Calculated properties

Y4CuTeSe2 [P2/m] by r²SCAN+rVV10 => (ρλ)_max (worst transport axis) 32.9 ×10⁻¹⁶ Ω m²
Tl3Ce3FeSe8 [R-3m] by r²SCAN+rVV10 => mean Bader effective charge Q_B of Tl 0.58 e, mean Bader effective charge Q_B of Ce 1.81 e, mean Bader effective charge Q_B of Fe 1.22 e, mean Bader effective charge Q_B of Se -1.05 e
Ga₅O₇(OH) [P6₃mc] by r²SCAN => valence-band hole effective mass within the ab plane 5.9 m₀, c-axis hole effective mass 3.0 m₀
InPuSnBr₆ [P3̄1c] by HSE06 => computed band gap E_g 2.25 eV
KYCuBr₆ [C2] by r²SCAN+U+rVV10 => formation energy from the elements -1.51 eV atom⁻¹
Fe2Si [P-3m1] by r²SCAN => bare plasma frequency ω_pl 3.20 eV, root mean square (RMS) electron velocity on the Fermi surface 4.05 ×10⁵ m/s, product of resistivity and mean free path 21.3 ×10⁻¹⁶ Ω m², lowest free-carrier plasma energy 0.59 eV, ω_p,max 3.90 eV, resistivity scaling figure of merit ρλ for the best axis 14.6 ×10⁻¹⁶ Ω m²
MgZn₂O₃ [Imm2] by r²SCAN => hole effective mass along a 0.69 m₀, c-axis hole effective mass 2.7 m₀, hole eff. mass (b direction) 10 m₀
Mg4Co5Te3O18 [C2/c] by r²SCAN+U shifted to the HSE06 gap => index of refraction for 589 nm light polarized perpendicular to the bc-plane 1.91, index of refraction along c at a wavelength of 589 nm 1.94, real part of the refractive index for E ∥ b at 589 nm 1.95
K3Li2HgF8 [P-3m1] by r²SCAN => magnitude of m_s(Hg) with SOC 0.24 μ_B, total m_s (with SOC) 0.97 μB per formula unit
Rb4YI7 [C2/m] by r²SCAN+rVV10 => computed smallest direct gap including spin–orbit coupling (SOC) 2.90 eV
GaTi₅S₈ [C2/m] by r²SCAN => bare plasma frequency ω_pl 1.45 eV, root mean square (RMS) electron velocity on the Fermi surface 1.94 ×10⁵ m/s, product of resistivity and mean free path 48.3 ×10⁻¹⁶ Ω m², lowest free-carrier plasma energy 0.90 eV, ω_p,max 1.93 eV, resistivity scaling figure of merit ρλ for the best axis 28.8 ×10⁻¹⁶ Ω m²
C₃₂H₂₂CuF₂N₆S₄ [C2/m] by r²SCAN+rVV10 => magnetisation μ_0M 0.015 T
Cu₂InIrO₆ [C2/c] by r²SCAN+U => magnitude of m_s(Cu) with SOC 0.46 μ_B
SrCu₂GeS₄ [P3₂21] by HSE06 => computed direct band gap 2.45 eV, computed energy gap including spin-orbit interaction 2.37 eV [measured: SrCu2GeS4 (trigonal): band gap = 2.8 eV]
CaZnSnF₆ [P312] by r²SCAN shifted to the HSE06 gap => static index of refraction (electronic only) 1.63, high-frequency relative permittivity 2.66, refractive index at 589 nm 1.66, optical anisotropy Δn in the long-wavelength limit 0.010, birefringence value (Δn) at λ = 589 nm 0.009, ν_d 30
C₂₀H₃₀N₈O₈ [P1̄] by r²SCAN+rVV10 => B/G ratio 2.43, speed of longitudinal sound waves 3.57 km s⁻¹, transverse elastic wave velocity v_t 1.84 km s⁻¹, average elastic wave velocity v_m 2.06 km s⁻¹, characteristic Debye temperature Θ 296 K, minimum lattice thermal conductivity 0.94 W/(m·K)
LaPdF₇ [P2₁/c] by r²SCAN => energy above the ground-state hull 0.0 meV atom⁻¹, atomisation energy per atom 4.38 eV atom⁻¹, mass density 4.52 g/cc
ErRhSi [Pnma] by r²SCAN => bulk elastic modulus 140 GPa
Nb3Fe [P21/m] by r²SCAN => n(Nb 4d) per atom summed over filled states 4.2, barycentre of the filled part of the Nb 4d band referenced to the Fermi energy -2.23 eV, n(Fe 3d) per atom summed over filled states 6.9, barycentre of the filled part of the Fe 3d band referenced to the Fermi energy -2.29 eV
Sr₄AlSb₄ [P4₂/nmc] by r²SCAN+rVV10 => PDOS(E_F) of strontium 4d orbitals per eV per atom of Sr 0.19, PDOS(E_F) of aluminum 3p orbitals per eV per atom of Al 0.010, PDOS(E_F) of antimony 5s orbitals per eV per atom of Sb 0.005, PDOS(E_F) of antimony 5p orbitals per eV per atom of Sb 0.96
Au₈InGe₂ [C2/m] by r²SCAN => unscreened intraband plasma energy 5.09 eV, smallest principal value of unscreened ħω_p 4.87 eV, first (lowest) plasmon energy 10.67 eV, plasmonic FOM (−Re ε/Im ε) at 633 nm 0.78, solar absorptance α_s (opaque) 26 %, luminous transmittance T_lum for a 10 nm thin film 20 %
HfAuGa₂ [P4/mmm] by r²SCAN => unsigned quadrupole coupling constant (QCC) of Ga 38.0 MHz, highest Ga NQR frequency 19.0 MHz
YFeB2 [Pnma] by r²SCAN => mean Bader effective charge Q_B of Y 1.61 e, mean Bader effective charge Q_B of Fe 0.11 e, mean Bader effective charge Q_B of B -0.86 e
ZnV₃O₈ [P2₁/m] by r²SCAN+U => hole eff. mass (b direction) 2.8 m₀
Sc6Mg2N [Fm-3m] by r²SCAN => total magnetic moment per atom 0.00 Bohr magnetons per atom
PdAu5Ga4 [C2/m] by r²SCAN => density of electronic states at ε_F 0.35 per eV per atom
Y₂TiRh₂ [C2/c] by r²SCAN => bare plasma frequency ω_pl 1.74 eV, root mean square (RMS) electron velocity on the Fermi surface 1.77 ×10⁵ m/s, product of resistivity and mean free path 31.6 ×10⁻¹⁶ Ω m², lowest free-carrier plasma energy 1.57 eV, ω_p,max 1.98 eV, resistivity scaling figure of merit ρλ for the best axis 24.7 ×10⁻¹⁶ Ω m²
BaAu₂GaGe [I4̄m2] by r²SCAN => density of electronic states at ε_F 0.44 per eV per atom
C₄H₄BrKN₂O₃ [P2₁/c] by r²SCAN with spin–orbit coupling => spin splitting ΔE_VB 0.00 meV, k-linear spin-splitting coefficient of the valence band 0.00 eV Å, CB spin splitting 0.00 meV, conduction-band spin-splitting coefficient α 0.00 eV Å
Nb₄SnC₂S [P6̄m2] by r²SCAN => unscreened intraband plasma energy 4.90 eV, smallest principal value of unscreened ħω_p 3.30 eV, first (lowest) plasmon energy 21.07 eV, plasmonic FOM (−Re ε/Im ε) at 633 nm 0.48, solar absorptance α_s (opaque) 38 %, luminous transmittance T_lum for a 10 nm thin film 30 %
SbO(SO4) [P-1] by r²SCAN shifted to the HSE06 gap => photon energy at which the direct absorption coefficient reaches 1 μm⁻¹ 3.19 eV, computed onset energy in excess of the band gap E_g 0.09 eV, photon energy at which the direct absorption coefficient reaches 10 μm⁻¹ 3.31 eV, optical absorption coefficient for vertical transitions at a wavelength of 589 nm 0.00 per μm, ideal solar conversion efficiency of a 0.5 micron thick PV cell without phonon-assisted absorption 2.8 %
Zr₉Nb₄O₃ [P6₃/mmc] by r²SCAN => nearest-neighbour Zr–O distance 2.26 Å, shortest Nb–Nb bond length 2.73 Å